Computed values

Task: estimate the PET-OMat-S (machine-learned potential) result for tetragonal TaRhAu (I4mm, tetragonal) (-2.4% (001) biaxial strain).
Answer: strain energy 21.07 meV per atom and mean in-plane stress σ_∥ (positive = tensile) -8.517 GPa